Computed values

Task: estimate the r2SCAN shifted to the HSE06 gap result for KLi4AlO4 (P21/c).
Answer: onset of direct absorption at 1 per μm 6.26 eV, computed onset above band gap 0.39 eV, onset of direct absorption at 10 per μm 6.82 eV, direct absorption at 589 nm 0.00 per μm and efficiency of an ideal solar cell 0.5 μm thick by direct absorption 0.0 %

Q: What does r2SCAN give for ZnCo4Ge6 (I-42m)?
A: The interband ε2 (0.5 eV) is 36, the interband ε2 (0.75 eV) is 26, the interband ε2 (1 eV) is 16, the interband ε2 (1.25 eV) is 17, the interband ε2 (1.5 eV) is 18 and the interband ε2 (2 eV) is 15.

Q: What does r2SCAN give for MnCu3Zn4 (Pmma)?
A: The states at the Fermi level per eV per atom of its element (Mn 3d) is 0.63, the states at the Fermi level per eV per atom of its element (Cu 3d) is 0.074 and the states at the Fermi level per eV per atom of its element (Zn 3d) is 0.008.

Q: What does r2SCAN give for Co2NbTi (P4/mmm)?
A: The colour CIELAB (L*) is 76, the colour CIELAB (a*) is 2, the colour CIELAB (b*) is -2 and the colour CIELAB (C*) is 3.

Task: estimate the r2SCAN+rVV10 shifted to the HSE06 gap result for C18H18N4O4 (P-1).
Answer: refractive index at 589 nm (at 22° from b) 1.54, refractive index at 589 nm (at 50° from a) 1.95 and refractive index at 589 nm (at 37° from c) 2.27

Task: estimate the r2SCAN+U shifted to the HSE06 gap result for VBa2RbF8 (P2/m).
Answer: refractive index at 589 nm (at 27° from a) 1.48, refractive index at 589 nm (at 37° from c) 1.51 and refractive index at 589 nm (along b) 1.52

Task: estimate the r2SCAN result for NiFe7 (I4/mmm).
Answer: bulk modulus 189 GPa

Task: estimate the r2SCAN result for MgAc2H8 (Imm2).
Answer: nearest neighbours (Mg–H) 2.00 Å, nearest neighbours (H–H) 2.39 Å and nearest neighbours (Ac–H) 2.43 Å